ZnInIO6 (space group P42nm); r2SCAN+rVV10; total magnetic moment per atom: 0.0 μ_B/atom
orthorhombic K2MgTe2 (space group Ibam, No. 72); r2SCAN+rVV10; total magnetic moment per atom: 0.0 μ_B/atom
PbCdI3 (space group P-3m1); r2SCAN+rVV10; total magnetic moment per atom: 0.0 μ_B/atom
tetragonal BaCoRuAs2 (space group I-4m2, No. 119); r2SCAN+rVV10; total magnetic moment per atom: 0.0 μ_B/atom
monoclinic NaAu(IO3)4 (space group C2, No. 5); r²SCAN; total magnetic moment per atom: 0.0 μ_B/atom
hexagonal Rh6TlSb4 (space group P-6m2, No. 187); r²SCAN; total magnetic moment per atom: 0.0 μ_B/atom
orthorhombic K2CuSb (space group Cmcm, No. 63); r2SCAN+rVV10; total magnetic moment per atom: 0.0 μ_B/atom
NaGaI2 (space group Cmcm); r2SCAN+rVV10; total magnetic moment per atom: 0.0 μ_B/atom
orthorhombic RbAu2Ge2 (space group Cmcm, No. 63); GGA-PBE; total magnetic moment per atom: 0.0 μ_B/atom
orthorhombic BiIrWO6 (space group Pna2_1, No. 33); r²SCAN; total magnetic moment per atom: 0.0 μ_B/atom
tellurite (TeO2); r2SCAN+D4; total magnetic moment per atom: 0.0 μ_B/atom
cubic Cs2TlYF6 (space group Fm-3m, No. 225); r²SCAN; total magnetic moment per atom: 0.0 μ_B/atom
tetragonal TaVO5 (space group P4/nmm, No. 129); r²SCAN; total magnetic moment per atom: 0.0 μ_B/atom
monoclinic Ba5Ta2O10 (space group Pm, No. 6); r²SCAN; total magnetic moment per atom: 0.0 μ_B/atom
cubic Pt3Tl (space group Pm-3m, No. 221); r2SCAN+rVV10; total magnetic moment per atom: 0.0 μ_B/atom
tetragonal PbHfO4 (space group I4_1/a, No. 88); r2SCAN+rVV10; total magnetic moment per atom: 0.0 μ_B/atom
cubic W (space group Pm-3n, No. 223); GGA-PBE; total magnetic moment per atom: 0.0 μ_B/atom
Mg3O2(OH)2 (space group R-3m); r²SCAN; total magnetic moment per atom: 0.0 μ_B/atom
tetragonal PtO; r2SCAN+rVV10; total magnetic moment per atom: 0.0 μ_B/atom
monoclinic TaVO4F2 (space group P2_1, No. 4); r²SCAN; total magnetic moment per atom: 0.0 μ_B/atom
cubic Ag2BeCl4 (space group Fd-3m, No. 227); PBE0; total magnetic moment per atom: 0.0 μ_B/atom
orthorhombic PbCN2 (space group Pnma, No. 62); r²SCAN; total magnetic moment per atom: 0.0 μ_B/atom
LuPd3 (space group Pm-3m); r²SCAN; total magnetic moment per atom: 0.0 μ_B/atom
KPdGe (space group P4/nmm); r2SCAN+rVV10; total magnetic moment per atom: 0.0 μ_B/atom